DFT results

SnBi3AsS7 [Cm]
functional: PBEsol
mean distance from Bi to its 6 nearest neighbours: 2.838 Å
mean distance from As to its 6 nearest neighbours: 2.626 Å

Ba$_{4}$Pd$_{8}$As$_{4}$Bi$_{3}$Sb [Amm2]
functional: r2SCAN
mean distance from Bi to its 6 nearest neighbours: 2.893 Å

La$_{6}$As$_{2}$SbBiP$_{2}$ [C2/m]
functional: r2SCAN
mean distance from Bi to its 6 nearest neighbours: 3.204 Å
mean distance from P to its 6 nearest neighbours: 3.109 Å

Bi2Sb3GaTe9 [Cm]
functional: r2SCAN+D3(BJ)
mean distance from Bi to its 6 nearest neighbours: 3.132 Å

Ge$_{2}$Bi$_{3}$SbTe$_{8}$ [Pm]
functional: r2SCAN+rVV10
mean distance from Bi to its 6 nearest neighbours: 3.153 Å
mean distance from Sb to its 6 nearest neighbours: 3.106 Å

Bi$_{2}$SbAu$_{3}$F$_{18}$ [Immm]
functional: PBEsol
mean distance from Bi to its 6 nearest neighbours: 2.246 Å

La$_{6}$SbBi$_{3}$As$_{2}$ [C2]
functional: PBEsol
mean distance from Bi to its 6 nearest neighbours: 3.243 Å
mean distance from As to its 6 nearest neighbours: 3.121 Å

Sc$_{5}$Bi$_{3}$SbTe [Cm]
functional: r2SCAN
mean distance from Bi to its 6 nearest neighbours: 2.987 Å
mean distance from Sb to its 6 nearest neighbours: 2.949 Å

Na$_{2}$Ge$_{2}$BiSbTe$_{6}$ [Cm]
functional: PBEsol
mean distance from Bi to its 6 nearest neighbours: 3.109 Å
mean distance from Sb to its 6 nearest neighbours: 3.052 Å

Bi$_{4}$Sb$_{2}$Se$_{9}$ [C2/m]
functional: HSE06+D3
mean distance from Bi to its 6 nearest neighbours: 2.945 Å
mean distance from Sb to its 6 nearest neighbours: 2.900 Å

BiMoN3 [C2/c]
functional: r2SCAN
mean distance from Bi to its 6 nearest neighbours: 2.647 Å

BiAs$_{2}$SbSe$_{2}$Te$_{4}$ [Pm]
functional: HSE06+D3
mean distance from Bi to its 6 nearest neighbours: 3.045 Å
mean distance from As to its 6 nearest neighbours: 2.897 Å

SnBi$_{4}$S$_{7}$ [Cm]
functional: PBEsol
mean distance from Bi to its 6 nearest neighbours: 2.838 Å

Ir$_{4}$YBiO$_{12}$ [C2/m]
functional: r2SCAN
mean distance from Bi to its 6 nearest neighbours: 2.335 Å
mean distance from Y to its 6 nearest neighbours: 2.297 Å

K$_{4}$BiSb$_{3}$S$_{4}$Se$_{4}$ [Cm]
functional: PBEsol
mean distance from Bi to its 6 nearest neighbours: 2.870 Å
mean distance from Sb to its 6 nearest neighbours: 2.831 Å